charge-compensated Ba-doped tetragonal Hf0.5Zr0.5O2 (P42/nmc) with Ba on 3.12% of cation sites and vacancies on 1.56% of O sites, εxx = εyy = 0% referred to the polar phase's (111) plane, this phase's own lowest-energy orientation, one SQS realization, Zr16Hf15BaO63 by HSE06 on r2SCAN+rVV10 geometries (remark: not checked against measurements; the tetragonal cell is distorted, and is tetragonal only on average) → highest filled level relative to the polar Pca21 film's (aligned at the anions) -0.03 eV, lowest empty level relative to the polar Pca21 film's (aligned at the anions) 0.13 eV
non-polar Pbcn phase of Hf0.5Zr0.5O2 with 6.25% of the cations replaced by Sn, εxx = εyy = +2% referred to the polar phase's (111) plane, this phase's own lowest-energy orientation, one SQS realization, Hf15Zr15Sn2O64 by HSE06 on r2SCAN+rVV10 geometries (remark: not checked against measurements) → highest filled level relative to the polar Pca21 film's (aligned at the anions) -0.24 eV, lowest empty level relative to the polar Pca21 film's (aligned at the anions) 0.23 eV